First-principles data

W migration by the vacancy mechanism in VN (space group P-6m2) (on V's site, paired with a vacancy of V) was studied in PBEsol on r2SCAN geometries (remark: not checked against measurements), where its Eb(solute–vacancy), with Eb > 0 for attraction equals 0.52 eV.

Within scalar-relativistic LDA, a single gas-phase pair of neutral Al and Tl atoms (lowest-energy electronic solution found, head-on encounter, energy as ECM) (remark: not checked against measurements; lacks spin-orbit coupling, which matters here) is found to have an apsis of the collision at 1 eV of 1.931 Å, an apsis of the collision at 3 eV of 1.811 Å, an apsis of the collision at 10 eV of 1.591 Å, an apsis of the collision at 30 eV of 1.338 Å and an apsis of the collision at 100 eV of 1.058 Å.

an unsupported 8-cation-layer (011) slab cleaved from ferroelectric o-ZrO2 (Pca21) ([001] polar axis, fluorine replacing oxygen 2 for 1, 1 O replaced per 38 Å² on each face, face polarity from the unrelaxed cut) was studied in PBEsol on r2SCAN+rVV10 geometries (remark: not checked against measurements), where its energy of the parent bulk crystal relative to the bulk monoclinic (P21/c) phase equals 52.3 meV per cation.

Within rev-vdW-DF2, solid Sr(C5Me5)2(thf)2 (molecular crystal, space group C2/c, 4 formula units per primitive cell) is found to have a ρ_calc of 1.266 g/cm^3 and a unique-axis length of 20.285 Å.

Mo(CO)2 on the Mo/Si-terminated (110) surface of tetragonal MoSi2 was studied in r2SCAN+rVV10//rev-vdW-DF2 (remark: the same calculation in rev-vdW-DF2 missed its lab check), where its E_form using solid Mo and CH4, H2O and H2 gases as references equals 3.44 eV.

A Zn atom (bonded to 4 O at 1.87 to 2.00 Å) in amorphous InGaZnO_x (In/Ga/Zn molar ratio 5/1/3) (defect-free, melt-quenched sample 2) was studied in LAK on r2SCAN geometries (remark: such values missed their lab check; a learned potential made the glass), where its ⁶⁷Zn NQCC (C_Q) equals -22.3 MHz.

the tetragonal (P42/nmc) phase of ZrO2 doped with Fe on 6.25% of cation sites, with 1.56% of the O sites vacant for charge compensation (no applied stress, one SQS realization with cell contents Zr30Fe2O63) was studied in HSE06 (remark: the same calculation in r2SCAN+rVV10 missed its lab check; the cell is held, and may deform if free), where its tr(ε^S)/3 (static, relative) equals 50.9, its smallest eigenvalue of the static εr tensor at zero strain change equals 19.8, its intermediate principal clamped static permittivity ε^S equals 57.0 and its highest principal static relative permittivity at constant strain equals 75.8.

Within transition-state theory on r2SCAN+rVV10, the reaction ethanedithiol → C2H5S2* + H* (by S-H scission, with the H going to the surface's N; ethanedithiol = 1,2-ethanedithiol) on clean TiN(100) (1.16 nm² slab cell, gas phase at 10 Pa) (remark: this method missed its lab check on sticking probabilities; its electronic state is in doubt; the product can fall back, so it assumes a further step that takes 1 s) is found to have a common logarithm of the net per-site reaction rate in s⁻¹ at 150 °C, competition from other reactions ignored of 2.8, a common logarithm of the net per-site reaction rate in s⁻¹ at 250 °C, competition from other reactions ignored of 0.1, a common logarithm of the net per-site reaction rate in s⁻¹ at 350 °C, competition from other reactions ignored of -2.1 and a common logarithm of the net per-site reaction rate in s⁻¹ at 450 °C, competition from other reactions ignored of -3.6.

Na at the Ta position in tantalum disilicide (space group P6222, #180) (Δμi ≤ 0 and vacancy E_f ≥ 0 as the only bounds on the rich limits, no limits from other compounds) was studied in RPBE on r2SCAN geometries (remark: not checked against measurements), where its solution energy of Na under Ta-rich conditions, relative to bulk Na equals 3.78 eV and its solution energy of Na under Si-rich conditions, relative to bulk Na equals 2.45 eV.

An O atom (bonded to 2 In and 2 Ga at 1.92 to 2.33 Å) in amorphous In-Ga-Zn oxide (In:Ga:Zn = 4:2:3) (defect-free, quenched sample 4) was studied in LAK on r2SCAN geometries (remark: such values missed their lab check; a learned potential made the glass), where its ¹⁷O quadrupole coupling constant (C_Q) equals 1.82 MHz.

Within B2GP-PLYP-D3(BJ)//ωB97X-D3(BJ), gaseous NiOCl (name: chlorooxonickel) (remark: the doublet is spin-contaminated, so the true gap may differ much) is found to have an electronic spin-state splitting E_doublet − E_quartet of 0.14 eV.

the gas-phase reaction ZrCp2Me2 + HF → ZrCpMe2F + CpH was studied in ωB97M(2)//PBE0-D3(BJ) (remark: not checked against measurements), where its reaction enthalpy ΔHr at T = 298 K equals 0.8 kJ/mol.